- BCl₃ adsorption complex on clean Ru(0001), adsorbed without dissociation, 0.99/nm²: rev-vdW-DF2 (remark: at best metastable, as a reacted form is lower in r2SCAN+rVV10) shortest bond from adsorbate Cl to surface Ru 2.45 Å
- SiHCl3 adsorbed on bare RuAl(110), coverage 1.00 per nm², intact: r2SCAN+rVV10 (remark: at best metastable, as a reacted form is lower in r2SCAN+rVV10) shortest bond from adsorbate Cl to surface Ru 2.59 Å, largest change in Si-Cl bond length on adsorption 0.024 Å, largest change in Si-H bond length on adsorption 0.002 Å